[HSE06] Ti2CSb (#194): lowest optical phonon at the zone centre (negative if imaginary) = 82.89 cm⁻¹
[SCAN+rVV10] BaGeF6 (#225): mean electron effective mass = 0.63 electron masses